Computed values

With DFT-PBEsol, we obtain for WZnAl2 in Pmm2 a density of states within about 0.2 eV of the Fermi level of 0.424 states/eV per atom, a mean Fermi velocity of 4.675 10⁵ m/s and an energy relative to the I4/mmm structure of 104.5 meV/atom.
With HSE06+D3, we obtain for C16H8N2 in P-1 a longest distance from N to its first shell of neighbours of 1.157 Å.
Calculations on a 2D sheet of Re2S2SeTe (on the lattice of W2S2SeTe) with DFT (r2SCAN) yield a density of states within about 0.2 eV of the Fermi level of 0.359 states/eV per atom.
Calculations on K2CaI4 in I4/mmm with DFT-PBEsol (remark: without LO-TO splitting) yield a highest zone-center phonon of 201 cm-1.
With hybrid DFT (HSE06), we obtain for NaH6PO6 in P212121 (at 2.5 GPa) a computed smallest direct gap of 7.581 eV.
With r²SCAN+D3(BJ), we obtain for HfSn2Te6 in C2/m (-1% uniaxial strain along [001]) a lattice constant a of 15.17 Å, a lattice constant b of 3.994 Å, a lattice constant c of 9.814 Å, a density of 6.782 g/cm³, a mean distance to the nearest neighbour of 2.899 Å and a shortest distance from Sn to its first shell of neighbours of 2.920 Å.
Calculations on Rb2TaNbO6 in Imm2 (on the lattice of K2TaNbO6) with DD-r²SCANH yield a computed smallest direct gap of 3.962 eV.
Calculations on Pt5NiAg4 in P4/mmm (on the lattice of Pt5NiZn4) with BEEF-vdW yield a density of states within about 0.2 eV of the Fermi level of 0.776 states/eV per atom and a largest spin moment on one atom of 0.827 μB.
Calculations on Cs2Sc2Bi2S in I4/mmm with DFT (r2SCAN) yield a formation energy of -1.16 eV/atom.
With DFT (LDA), we obtain for Sc3GeN in Pm-3m (at 6 GPa) a computed band gap of 0.00 eV.
Calculations on TiMoCu4Ag2 in P-4m2 with r²SCAN+rVV10 yield a density of states within about 0.2 eV of the Fermi level of 0.682 states/eV per atom, a spin polarisation near the Fermi level of -22.98 % and a largest spin moment on one atom of 2.125 μB.
With DFT (r2SCAN), we obtain for MgHgZn2Te4 in R3m a formation energy of -0.57 eV/atom.